First-principles data

DFT-r2SCAN predicts that F6NiRh in #148 (-1.2% (0001) biaxial strain) has a lattice strain perpendicular to the (0001) planes of 0.942 %. DFT-r2SCAN predicts that AsGaInN in #160 (-3% (0001) biaxial strain) has a lattice strain perpendicular to the (0001) planes of 1.648 %. r2SCAN+D3(BJ) predicts that S2Sb2Te in #166 (-0.75% (0001) biaxial strain) has a lattice strain perpendicular to the (0001) planes of 0.788 %. DFT-r2SCAN predicts that AlAsGaSb in #160 (-1% (0001) biaxial strain) has a lattice strain perpendicular to the (0001) planes of 0.482 %. DFT-r2SCAN gives BrCsF2 in #166 (+0.75% (0001) biaxial strain) a lattice strain perpendicular to the (0001) planes of -0.407 %. DFT-r2SCAN gives Ge3Si6Sn in #160 (+2.4% (0001) biaxial strain) a lattice strain perpendicular to the (0001) planes of -0.865 %. HSE06+D3 predicts that Zr3SeS5 in R3 (-1% biaxial strain in the (0001) plane) has a lattice strain perpendicular to the (0001) planes of 0.367 %. DFT-r2SCAN gives AsGa2P in #156 (+0.5% (0001) biaxial strain) a lattice strain perpendicular to the (0001) planes of -0.169 %. DFT-r2SCAN predicts that wurtsalt N2ZnZr (+3% (0001) biaxial strain) has a lattice strain perpendicular to the (0001) planes of -1.552 %. DFT-r2SCAN predicts that NTi2Zn MAX phase (+2% (0001) biaxial strain) has a lattice strain perpendicular to the (0001) planes of -1.004 %. DFT-r2SCAN gives Al3AsInN3 in #160 (-0.75% (0001) biaxial strain) a lattice strain perpendicular to the (0001) planes of 0.483 %. DFT-r2SCAN gives S2SeZn3 in #160 (+1.5% (0001) biaxial strain) a lattice strain perpendicular to the (0001) planes of -0.871 %. DFT-r2SCAN gives Al3As2Ga2P3 in #160 (-0.5% (0001) biaxial strain) a lattice strain perpendicular to the (0001) planes of 0.237 %. DFT-r2SCAN gives CsO2Tl in #166 (-0.75% (0001) biaxial strain) a lattice strain perpendicular to the (0001) planes of 0.458 %. DFT-r2SCAN predicts that Mg2O4Si in #164 (+1% (0001) biaxial strain) has a lattice strain perpendicular to the (0001) planes of -0.360 %. DFT-r2SCAN predicts that BeCdS4Zn2 in #160 (+3% (0001) biaxial strain) has a lattice strain perpendicular to the (0001) planes of -1.749 %. DFT-r2SCAN gives delafossite AgAlO2 in R-3m (+0.8% biaxial strain in the (0001) plane) a lattice strain perpendicular to the (0001) planes of -0.214 %. DFT-r2SCAN predicts that GeSi2Sn2 in #166 (+1.6% (0001) biaxial strain) has a lattice strain perpendicular to the (0001) planes of -0.677 %. DFT-PBEsol predicts that Ge2IrSr in #166 (+0.75% (0001) biaxial strain) has a lattice strain perpendicular to the (0001) planes of -0.731 %. DFT-r2SCAN predicts that GeSi4Sn3 in #160 (+1% (0001) biaxial strain) has a lattice strain perpendicular to the (0001) planes of -0.485 %. DFT-r2SCAN predicts that Al2AsP in #160 (+1.5% (0001) biaxial strain) has a lattice strain perpendicular to the (0001) planes of -0.718 %. rev-vdW-DF2 predicts that As2SSe2 in #166 (-2.25% (0001) biaxial strain) has a lattice strain perpendicular to the (0001) planes of 2.299 %. DFT-r2SCAN gives Mg5O6Zn in #164 (+2.25% (0001) biaxial strain) a lattice strain perpendicular to the (0001) planes of -0.937 %. DFT-r2SCAN gives Mo2P3 in #187 (+1.5% (0001) biaxial strain) a lattice strain perpendicular to the (0001) planes of -0.805 %.